Simulation summary

hydroxyl-terminated monoclinic HfO2 (-111) (terminal OH: 2.3 nm⁻², bridging OH: 2.3 nm⁻², H2O: 2.3 nm⁻²), surface Hf atom (bonded to 6 O, and to N of the adsorbate; 1.8 Å below the adsorbate-free surface's top heavy atom) beside the adsorbed product of the step O-H* + Ta(NMe2)5 → O-Ta(NMe2)4* + HNMe2, coverage 0.76 × 10¹⁴ cm⁻²; HSE06 ΔSCF on r²SCAN+rVV10 geometries (remark: its lab check passed, but had no case like this; the product may have lower forms; less sure for a transition metal in a compound); Hf 4f7/2 relative binding energy (substrate line set to zero): 0.21 eV